tetragonal ordered PbS₀.₅Se₀.₅ [P4/mmm] was studied in r2SCAN, where its lowest optical phonon at the zone centre (negative if imaginary) equals -43.83 cm⁻¹.
β-PtO₂ [Pnnm] (+1.2% biaxial strain parallel to (001)) was studied in r2SCAN, where its lowest optical phonon at the zone centre (negative if imaginary) equals 172.7 cm⁻¹.
orthorhombic MnNiF₄ [Cmmm] was studied in PBEsol, where its lowest optical phonon at the zone centre (negative if imaginary) equals 55.45 cm⁻¹.
orthorhombic B₃PAs₂ [Imm2] (ε_biax = +2.4% in the (100) plane, all other strains zero) was studied in PET-MAD-S 1.6 (machine-learned potential), where its lowest optical phonon at the zone centre (negative if imaginary) equals 182.6 cm⁻¹.
Within SevenNet-0 (machine-learned potential), monoclinic Cu₂GaAlO₄ [P2/m] is found to have a lowest optical phonon at the zone centre (negative if imaginary) of 54.84 cm⁻¹.
tetragonal Ba₂ScTaO₆ [P4/mmm] was studied in MACE-MPA-0 (machine-learned potential), where its lowest optical phonon at the zone centre (negative if imaginary) equals -106.8 cm⁻¹.
trigonal Pb₂MgS₃ [P-3m1] was studied in PET-MAD-S 1.6 (machine-learned potential), where its lowest optical phonon at the zone centre (negative if imaginary) equals 31.42 cm⁻¹.
Within GFN1-xTB (tight binding), monoclinic B₆N₅Sb [Cm] is found to have a lowest optical phonon at the zone centre (negative if imaginary) of 123.4 cm⁻¹.
NiCu2 [Fm-3m] was studied in PET-MAD-S 1.6 (machine-learned potential), where its lowest optical phonon at the zone centre (negative if imaginary) equals 181.2 cm⁻¹.
NiCoSn2 [P6/mmm] was studied in MACE-MPA-0 (machine-learned potential), where its lowest optical phonon at the zone centre (negative if imaginary) equals 64.47 cm⁻¹.
Within WC, NaCl-type LuBi ([111] axis strained uniaxially by +1.6%) is found to have a lowest optical phonon at the zone centre (negative if imaginary) of 118.5 cm⁻¹.
Within PET-OMAD-S (machine-learned potential), hexagonal Li₉Ge₄ [P6₃/mmc] is found to have a lowest optical phonon at the zone centre (negative if imaginary) of 35.05 cm⁻¹.
Within PBE, orthorhombic ordered CdSe₀.₅S₀.₅ [Pmn2₁] (+0.5% biaxial strain parallel to (001)) is found to have a lowest optical phonon at the zone centre (negative if imaginary) of 38.45 cm⁻¹.
Within SevenNet-0 (machine-learned potential), orthorhombic AuPb₂Ga₂ [Aea2] is found to have a lowest optical phonon at the zone centre (negative if imaginary) of 28.07 cm⁻¹.
cubic ordered Sn₀.₃₇₅Si₀.₆₂₅ [P-43m] (+2.4% strain along the [111] axis, no transverse cell relaxation) was studied in GFN1-xTB (tight binding), where its lowest optical phonon at the zone centre (negative if imaginary) equals 41.52 cm⁻¹.
Within AM05, RhSn [P63/mmc] is found to have a lowest optical phonon at the zone centre (negative if imaginary) of 146.8 cm⁻¹.
orthorhombic ZrTi₂TaSi₈ [C222] was studied in PET-OMat-S (machine-learned potential), where its lowest optical phonon at the zone centre (negative if imaginary) equals 107.0 cm⁻¹.
Within PBE, InAlN2 [P3m1] (on the lattice of GaAlN2) is found to have a lowest optical phonon at the zone centre (negative if imaginary) of 24.84 cm⁻¹.
Within SevenNet-l3i5 (machine-learned potential), spinel MnNi₂O₄ (remark: not the ground state) is found to have a lowest optical phonon at the zone centre (negative if imaginary) of 130.3 cm⁻¹.
Within MACE-MPA-0 (machine-learned potential), hexagonal Ni₆SnGeSi [P-6] is found to have a lowest optical phonon at the zone centre (negative if imaginary) of 58.89 cm⁻¹.
tetragonal SnHfO₄ [I4₁/a] was studied in PBEsol, where its lowest optical phonon at the zone centre (negative if imaginary) equals -56.74 cm⁻¹, its mean electronic relative permittivity equals 5.077, its long-wavelength refractive index (mean over directions) equals 2.253 and its birefringence (extraordinary less ordinary index) equals -0.098.
monoclinic ordered Mo₀.₅W₀.₅Ge [P2₁] was studied in PET-OMAD-S (machine-learned potential), where its lowest optical phonon at the zone centre (negative if imaginary) equals 90.35 cm⁻¹.
trigonal In₃GaTe₂Se₂ [P3m1] ([1-100] axis strained uniaxially by -3%) was studied in r2SCAN+rVV10, where its lowest optical phonon at the zone centre (negative if imaginary) equals 14.96 cm⁻¹.
Within PBEsol, orthorhombic ordered Mg₀.₇₅Zn₀.₂₅O [Cmmm] is found to have a lowest optical phonon at the zone centre (negative if imaginary) of 156.4 cm⁻¹.